Computed values

1. tetragonal Si3GeSn2 (I-4m2), +1% biaxial strain parallel to (001): DFT-r2SCAN elastic strain energy 1.822 meV/atom, average in-plane stress (tensile positive) 1.197 GPa
2. trigonal NaLi2AcP2 (P-3m1), -3% biaxial strain parallel to (0001): DFT-r2SCAN elastic strain energy 15.15 meV/atom, average in-plane stress (tensile positive) -4.158 GPa
3. moissanite-6H (silicon carbide), biaxially strained by +1% in the (10-10) plane, cell otherwise fixed: PBEsol+D3(BJ) elastic strain energy 3.597 meV/atom, average in-plane stress (tensile positive) 5.708 GPa
4. palmierite-type Ba3Nb2O8 (R-3m), -3% biaxial strain in the (10-10) plane, other dimensions held: SevenNet-0 (machine-learned potential) elastic strain energy 19.88 meV/atom, average in-plane stress (tensile positive) -6.330 GPa
5. Heusler MnCo2Si (Fm-3m), -1% biaxial strain in the (001) plane: PET-OMat-S (machine-learned potential) elastic strain energy 1.664 meV/atom, average in-plane stress (tensile positive) -2.286 GPa
6. zinc blende cadmium sulfide (F-43m), +6.75% shear, axes [001] and [110]: DFT-PBEsol elastic strain energy 9.235 meV/atom, shear component of the stress tensor 1.780 GPa
7. MgAl2O4 spinel (Fd-3m), -3% biaxial strain in the (110) plane, other dimensions held: PET-OMAD-S (machine-learned potential) elastic strain energy 25.43 meV/atom, average in-plane stress (tensile positive) -15.19 GPa
8. trigonal SrSbBiO6 (P312), under uniaxial strain of +3% in the [11-20] direction: DFT-PBEsol elastic strain energy 5.624 meV/atom, uniaxial tensile stress (negative in compression) 4.051 GPa
9. hexagonal Zn4InGaO7 (P6_3/mmc), -2.4% biaxial strain parallel to (0001): MACE-MPA-0 (machine-learned potential) elastic strain energy 11.26 meV/atom, average in-plane stress (tensile positive) -6.374 GPa
10. tetragonal InAl2BN4 (P-42m), under uniaxial strain of +3.6% in the [001] direction: DFT-r2SCAN elastic strain energy 9.250 meV/atom, uniaxial tensile stress (negative in compression) 8.575 GPa
11. tetragonal InGaB2N4 (I-42m), +1.6% biaxial strain parallel to (110): DFT-r2SCAN elastic strain energy 7.712 meV/atom, average in-plane stress (tensile positive) 8.543 GPa
12. anatase (titanium dioxide), under uniaxial strain of +1% in the [110] direction: GFN1-xTB (tight binding) elastic strain energy 0.590 meV/atom, uniaxial tensile stress (negative in compression) 1.852 GPa
13. Au3Ag2 (C2/m), +1.2% biaxial strain in the (001) plane: SevenNet-l3i5 (machine-learned potential) elastic strain energy 1.219 meV/atom, average in-plane stress (tensile positive) 0.891 GPa
14. Zn4SSe3 (P3m1), -0.5% biaxial strain in the (0001) plane: r2SCAN+SOC elastic strain energy 0.482 meV/atom, average in-plane stress (tensile positive) -0.708 GPa
15. hexagonal WMoS4 (P-6m2), +1.5% biaxial strain parallel to (0001): GFN1-xTB (tight binding) (remark: doubtful: it relaxed to a cell whose proportions differ from the given one's by over 8%) elastic strain energy 5.100 meV/atom, average in-plane stress (tensile positive) 3.053 GPa
16. cubic MnCo2Sn (Fm-3m), +3.38% shear, axes [110] and [001]: PET-OMat-S (machine-learned potential) elastic strain energy 5.318 meV/atom, shear component of the stress tensor 3.745 GPa
17. trigonal MgCdZnO3 (P3m1), under uniaxial strain of -1.5% in the [1-100] direction: DFT-r2SCAN elastic strain energy 0.849 meV/atom, uniaxial tensile stress (negative in compression) -1.278 GPa
18. B1 magnesium selenide, under uniaxial strain of -3% in the [111] direction: DFT-r2SCAN elastic strain energy 6.892 meV/atom, uniaxial tensile stress (negative in compression) -3.558 GPa
19. tetragonal FeCoNi2 (P4/mmm), -1% biaxial strain parallel to (001): MACE-MPA-0 (machine-learned potential) elastic strain energy 2.266 meV/atom, average in-plane stress (tensile positive) -3.326 GPa
20. rhombohedral Al2PAs (R3m), +1.5% biaxial strain parallel to (0001): GFN1-xTB (tight binding) elastic strain energy 4.226 meV/atom, average in-plane stress (tensile positive) 2.048 GPa
21. WMo3Se8 (P-6m2), -0.75% uniaxial strain along [11-20]: r2SCAN+D3(BJ) elastic strain energy 0.659 meV/atom, uniaxial tensile stress (negative in compression) -1.385 GPa
22. Cd2HgZn3S6 (P3m1), +2% biaxial strain in the (10-10) plane: DFT-PBEsol elastic strain energy 5.751 meV/atom, average in-plane stress (tensile positive) 2.089 GPa
23. orthorhombic Ga2Al2N3P (Cmm2), +0.5% biaxial strain parallel to (001): MS0 elastic strain energy 0.466 meV/atom, average in-plane stress (tensile positive) 1.252 GPa
24. tetragonal Zn2SSe (P-4m2), +2.4% biaxial strain parallel to (001): optB88-vdW elastic strain energy 5.490 meV/atom, average in-plane stress (tensile positive) 1.726 GPa